We ran r2SCAN+rVV10 on trigonal Cs3LaBi2O6 (space group P-3m1, no. 164) and found that its CBM effective mass is 1.80 m0.

We ran r2SCAN+rVV10 on monoclinic KBeInF4 (space group P21/m, no. 11) and found that its CBM effective mass is 0.37 m0.

When piemontite (Ca2MnAl2Si3O12(OH)) is calculated with r2SCAN+U, the CBM effective mass is 14.00 m0.

When Cu10Zn4FeGe5S20 (space group C2) is calculated with DFT-r2SCAN, the CBM effective mass is 12.00 m0.

We ran r2SCAN+rVV10 on monoclinic C13H13CuN3O3 (space group P21, no. 4) and found that its CBM effective mass is 4.00 m0.

When hexagonal Ba5P3H (space group P63/mcm, no. 193) is calculated with r2SCAN+rVV10, the CBM effective mass is 0.55 m0.

When monoclinic C4H5LiO6 (space group P21, no. 4) is calculated with r2SCAN+rVV10, the CBM effective mass is 5.30 m0.

We ran DFT-r2SCAN on orthorhombic RbP4N7 (space group Pnma, no. 62) and found that its CBM effective mass is 0.88 m0.